DFT results

Tl3Sn2Bi4 (Cccm, #66) by r²SCAN+rVV10 → volume 30.2 Å³/atom
Mg3Nb2O8 (C2/m) by HSE06 → calculated band gap 5.93 eV